Calculated properties

r2SCAN+rVV10 predicts that wurtzite Ge0.5Si0.5 has a calculated density of 3.95 g cm⁻³, a formation energy ΔEcp relative to the most competing phases of 27 meV/atom and a cohesive energy of the solid of 4.41 eV per atom.
r2SCAN+rVV10 predicts that Li2ThI6 [P-31c] has a bulk modulus K of 18 GPa.